amorphous Sn51Zn22W20Ga7 oxide by DFT-r2SCAN (remark: a learned potential made the glass) -> dielectric constant κ (static) 14.0
melt-quenched amorphous Y15.1Hf12Zr11.6O43.4N17.7 by r2SCAN with HSE06's shift (remark: a learned potential made the glass) -> theoretical optical band gap (Tauc) 3.52 eV, real part of the refractive index at 633 nm 2.291
melt-quenched amorphous W-Nb-Te-O (cation ratio W:Nb:Te = 16:12:72) by r2SCAN with HSE06's shift (remark: a learned potential made the glass) -> theoretical optical band gap (Tauc) 3.53 eV, real part of the refractive index at 633 nm 2.197
melt-quenched amorphous Al-Ti-Si-O (cation ratio Al:Ti:Si = 53:36:11) by DFT-r2SCAN (remark: a learned potential made the glass) -> dielectric constant κ (static) 12.3
amorphous In54Ga37Hf9 oxide by DFT-r2SCAN (remark: a learned potential made the glass) -> dielectric constant κ (static) 15.7
melt-quenched amorphous Se-As-Ge (26 at.% As and 20 at.% Ge, balance Se) by r2SCAN+rVV10 (remark: a learned potential made the glass) -> density ρ 4.294 g/cm3, Young's modulus 18.0 GPa, mean coordination 2.67, average bond length d_avg 2.415 Å, energy of formation from the elements -0.107 eV atom⁻¹
melt-quenched amorphous Al-La-Hf-O (cation ratio Al:La:Hf = 82:13:5) by r2SCAN with HSE06's shift (remark: a learned potential made the glass) -> real part of the refractive index at 633 nm 1.751
melt-quenched amorphous Ta-Ga-O (cation ratio Ta:Ga = 52:48) by DFT-r2SCAN (remark: a learned potential made the glass) -> dielectric constant κ (static) 13.6
melt-quenched amorphous Ge-Ta-Ti-O (cation ratio Ge:Ta:Ti = 70:15:15) by DFT-r2SCAN (remark: a learned potential made the glass) -> dielectric constant κ (static) 8.35
melt-quenched amorphous Sn-In-Si-Ga-O (cation ratio Sn:In:Si:Ga = 56:20:15:9) by DFT-r2SCAN (remark: a learned potential made the glass) -> dielectric constant κ (static) 13.1
melt-quenched amorphous IGZO (In:Ga:Zn = 39:35:26) by DFT-r2SCAN (remark: a learned potential made the glass) -> dielectric constant κ (static) 15.1
melt-quenched amorphous Al-Mg-P-O (cation ratio Al:Mg:P = 52:25:23) by r2SCAN with HSE06's shift (remark: a learned potential made the glass) -> theoretical optical band gap (Tauc) 5.85 eV, real part of the refractive index at 633 nm 1.612
melt-quenched amorphous Ge-Se-S-As (27 at.% Se, 24 at.% S and 22 at.% As, balance Ge) by DFT-r2SCAN (remark: a learned potential made the glass) -> dielectric constant κ (static) 10.8
amorphous B46Si37N17 at 2.293 g/cm³ by r2SCAN+rVV10 (remark: a learned potential made the glass) -> Young's modulus 156 GPa, mean coordination 4.22, average bond length d_avg 1.916 Å, energy of formation from the elements -0.0696 eV atom⁻¹, scalar pressure -2.6 GPa
melt-quenched amorphous Si0.535N0.465:H (14 at.% H, ρ = 2.864 g/cm³) by DFT-r2SCAN (remark: a learned potential made the glass) -> dielectric constant κ (static) 9.80
amorphous In94Zn6 oxide by DFT-r2SCAN (remark: a learned potential made the glass) -> dielectric constant κ (static) 16.0